Computed values

Calculations on LaNiLi (space group P-62m) (-3.6% uniaxial strain along [0001], other dimensions held) with PBE+SOC yield a density of electronic states g(E) within roughly 0.2 eV on either side of the Fermi level of 0.628 states/eV per atom.
Calculations on NbTaS5 (space group No. 107) (P = 3 GPa) with r2SCAN yield a density of electronic states g(E) within roughly 0.2 eV on either side of the Fermi level of 0.383 states/eV per atom.
Calculations on BaSb2 (space group No. 11) (-1.5% uniaxial deformation along [010]) with PBE (remark: doubtful) yield a density of electronic states g(E) within roughly 0.2 eV on either side of the Fermi level of 0.129 states/eV per atom.
Calculations on Cu6PAs (space group P4/mmm) with LDA yield a density of electronic states g(E) within roughly 0.2 eV on either side of the Fermi level of 0.294 states/eV per atom.
With LAK, we obtain for AlTaTiC (space group No. 187) (P = 8 GPa) a density of electronic states g(E) within roughly 0.2 eV on either side of the Fermi level of 0.303 states/eV per atom.
Calculations on CoPtB2 (space group No. 31) (in the FeCoB2 lattice) with PBE yield a density of electronic states g(E) within roughly 0.2 eV on either side of the Fermi level of 0.535 states/eV per atom.
With WC, we obtain for Sc2GaP3 (space group P-6m2) a density of electronic states g(E) within roughly 0.2 eV on either side of the Fermi level of 0.238 states/eV per atom.
Calculations on L11 NiCu (space group R-3m) (-3.6% biaxial strain in the (0001) plane) with r2SCAN yield a density of electronic states g(E) within roughly 0.2 eV on either side of the Fermi level of 0.710 states/eV per atom and a mean carrier speed at the Fermi energy of 4.214 10⁵ m/s.
Calculations on Al4Ba (space group No. 139) (P = 6 GPa) with PBEsol yield a density of electronic states g(E) within roughly 0.2 eV on either side of the Fermi level of 0.246 states/eV per atom.
With PBEsol, we obtain for SnP (space group No. 225) (in the SnAs lattice) a density of electronic states g(E) within roughly 0.2 eV on either side of the Fermi level of 0.352 states/eV per atom, a mean carrier speed at the Fermi energy of 13.08 10⁵ m/s, a Drude ħω_p (rms average over x, y and z) of 8.319 eV and a ρ_0λ averaged over transport directions of 9.505 10⁻¹⁶ Ω m².
Calculations on W with PBE yield a density of electronic states g(E) within roughly 0.2 eV on either side of the Fermi level of 0.451 states/eV per atom and a mean carrier speed at the Fermi energy of 8.089 10⁵ m/s.
Calculations on MoTi3CN3 (space group No. 38) (-3% (001) biaxial strain, out-of-plane dimension fixed) with r2SCAN yield a density of electronic states g(E) within roughly 0.2 eV on either side of the Fermi level of 0.295 states/eV per atom.
With PBEsol, we obtain for AgMo (space group No. 65) (biaxially strained by -2.4% in the (100) plane) a density of electronic states g(E) within roughly 0.2 eV on either side of the Fermi level of 0.669 states/eV per atom, a mean carrier speed at the Fermi energy of 5.990 10⁵ m/s and a mean in-plane normal stress in the tension-positive convention of -0.841 GPa.
With PBEsol, we obtain for PdTiSi2 (space group No. 26) (biaxially strained by +1.5% in the (001) plane) (remark: doubtful: the average over energy may be far from the value at the Fermi level itself, and can even change the other way) a density of electronic states g(E) within roughly 0.2 eV on either side of the Fermi level of 0.418 states/eV per atom.
With PBEsol, we obtain for Bi2Cu3Ag3 (space group No. 25) (in the Ag3Cu3Sn2 lattice) a density of electronic states g(E) within roughly 0.2 eV on either side of the Fermi level of 0.274 states/eV per atom.
Calculations on Ga2Pd2Ce (space group No. 129) with r2SCAN (remark: doubtful: the average over energy may be far from the value at the Fermi level itself, and can even change the other way) yield a density of electronic states g(E) within roughly 0.2 eV on either side of the Fermi level of 1.664 states/eV per atom.
Calculations on MnP-type NiSi (space group Pnma) (+1% uniaxial strain along [010]) with WC yield a density of electronic states g(E) within roughly 0.2 eV on either side of the Fermi level of 0.252 states/eV per atom.
With PBE, we obtain for a 2D sheet of ReWS3Se a density of electronic states g(E) within roughly 0.2 eV on either side of the Fermi level of 0.528 states/eV per atom.
Calculations on SrPbGe2O6 (space group No. 123) with PBE (remark: doubtful) yield a density of electronic states g(E) within roughly 0.2 eV on either side of the Fermi level of 0.027 states/eV per atom.
Calculations on HfN (space group No. 194) (P = 10 GPa) with PBEsol yield a density of electronic states g(E) within roughly 0.2 eV on either side of the Fermi level of 0.244 states/eV per atom.
With r2SCAN, we obtain for Pb3Sn3Si2 (space group No. 25) (P = 0.5 GPa) a density of electronic states g(E) within roughly 0.2 eV on either side of the Fermi level of 0.156 states/eV per atom.
With PBE+D3(BJ), we obtain for LuTe (space group P-6m2) a density of electronic states g(E) within roughly 0.2 eV on either side of the Fermi level of 0.986 states/eV per atom, a mean carrier speed at the Fermi energy of 3.792 10⁵ m/s and a ΔE relative to the B1 phase of -33.36 meV per atom.
With PBEsol, we obtain for PdPt4 (space group No. 12) (biaxially strained by -1% in the (001) plane) a density of electronic states g(E) within roughly 0.2 eV on either side of the Fermi level of 1.801 states/eV per atom, a strain energy of 2.409 meV per atom and a mean in-plane normal stress in the tension-positive convention of -2.842 GPa.
With GFN1-xTB (tight binding), we obtain for SnSi3Ge4 (space group P3m1) (-0.5% biaxial strain in the (11-20) plane) a density of electronic states g(E) within roughly 0.2 eV on either side of the Fermi level of 0.059 states/eV per atom, a strain energy of 0.480 meV per atom and a mean in-plane normal stress in the tension-positive convention of -0.603 GPa.